With r2SCAN+rVV10, we obtain for the band of the bend of CH bonded to two C and Ru (mixed with the C-C stretch of CH bonded to two C and Ru; the highest in wavenumber of 5 such; 2 modes per cell) at the reacting site before the step O-Ru(C5H5)* + H2O → O-Ru(OH)* + CpH (earlier: RuCp2 binds at O-H and loses Cp as CpH) on α-cristobalite SiO2(101) with 4.9 single silanols per nm² (1.6 nm² cell) (remark: such values missed their lab check in r2SCAN+rVV10) a lowest harmonic frequency in the band of 1407 cm⁻¹ and a position of the band's highest-lying mode in the harmonic approximation of 1427 cm⁻¹.